Computed values

Q: What does DFT-r2SCAN give for a (100) film of Rh2Ge (about 11 Å thick, with Co for the outermost Rh)?
A: The calculated E_gap is 0.00 eV.

Q: What does SevenNet-0 (machine-learned potential) give for Pt_Ni in NiTi2 [Fd-3m] (on 1 of 8 sublattice sites)?
A: The ΔE_sub is -1.33 eV.

Task: estimate the r2SCAN+SOC result for CuRhZrSi2 [I-4m2].
Answer: volume 14.7 Å³ per atom

Task: estimate the DFT-r2SCAN result for Pt substituting for Au (10-fold site) in Au2Cu2Sn [I4mm] (1 in 10).
Answer: ΔE_sub -0.38 eV